DFT results

PBEsol gives the band of the Si-O stretch of O bonded to Ga and Si (one mode per cell) at the reacting site after the step O-H* + Si2Cl6 → O-Si(SiCl3)Cl2* + HCl (SiCl3 = trichlorosilyl) on amorphous InGaZnO4 with a surface OH density of 6.9 nm⁻² (slab model with a cell area of 1.2 nm²) (remark: one small patch, and a learned potential made the glass; the product may have lower forms) a mean length of the stretching bonds of 1.597 Å.

r2SCAN+rVV10 predicts that the band of the O-H stretch of OH bonded to Si (2 modes per cell) at the reacting site after the step O-H* + O-MoOCl3* → (O)2MoOCl2* + HCl (earlier: MoOCl4 binds at O-H and loses Cl as HCl) on amorphous SiO2 with a surface OH density of 4.1 nm⁻² (slab model with a cell area of 1.5 nm²) (remark: one small patch, and a learned potential made the glass; the product may have lower forms) has a mean length of the stretching bonds of 0.960 Å and a Cartesian force constant between the bond's two atoms (along the bond) of 50.7 eV/Å².

rev-vdW-DF2 predicts that the band of the Si-Ge stretch of GeH3 bonded to Si (mixed with the motion of the slab's own bonds; one mode per cell) at the reacting site after the step Ge2H6(g) → GeH3* + GeH3* (at the two atoms of one dimer (bare Si and bare Sn)) on Si(001)-(2×1) surface terminated with hydrogen except at the reaction site (slab model with a cell area of 2.4 nm²) (remark: the product may have lower forms) has a mean length of the stretching bonds of 2.397 Å.

r2SCAN+rVV10 gives the band of the Si-N stretch of NH bonded to Hf and two Si (one mode per cell) at the reacting site after the step N-H* + Hf(NMe2)4 → N-Hf(NMe2)3* + HNMe2 on NH2/NH-terminated amorphous Si3N4 (4.3 NH2/nm², 4.3 NH/nm²) (slab model with a cell area of 1.2 nm²) (remark: one small patch, and a learned potential made the glass; the product may have lower forms) a mean length of the stretching bonds of 1.771 Å and a Cartesian force constant between the bond's two atoms (along the bond) of 13.3 eV/Å².

rev-vdW-DF2 gives the band of the Ru-C stretch of CH bonded to two C and Ru (mixed with the skeletal bend at CH bonded to two C and Ru; the lower in wavenumber of 2 such; one mode per cell) at the reacting site after the step Ru(chd)(CO)3 → Ru(chd)(CO)2* + CO (chd = 1,3-cyclohexadiene) on hydroxylated α-Al2O3(0001) surface with 15.3 bridging OH groups per nm² (slab model with a cell area of 1.4 nm²) (remark: the product may have lower forms) a mean length of the stretching bonds of 2.209 Å.

rev-vdW-DF2 predicts that the band of the C-C stretch of CH bonded to two C and Ru (mixed with the bend of CH bonded to two C and Ru; the 5th highest in wavenumber of 5 such; one mode per cell) at the reacting site after the step RuCp2 → Ru(C5H5)* + C5H5* on bare Ru(0001) (1.0 nm² cell) (remark: the product may have lower forms) has a mean length of the stretching bonds of 1.473 Å.